Ir<sub>2</sub>HfGa (I4/mmm) by r2SCAN meta-GGA => states at Fermi level with spin-orbit coupling 0.22 per eV per atom
RhPdZnSn (F-43m) by r2SCAN meta-GGA => states at Fermi level with spin-orbit coupling 0.51 per eV per atom
Y2RuPtAl4 (Amm2) by r2SCAN meta-GGA => states at Fermi level with spin-orbit coupling 0.54 per eV per atom, cohesive energy with spin-orbit coupling 5.07 eV/atom
Na<sub>2</sub>TlIn<sub>6</sub> (R-3m) by r2SCAN meta-GGA => states at Fermi level with spin-orbit coupling 0.40 per eV per atom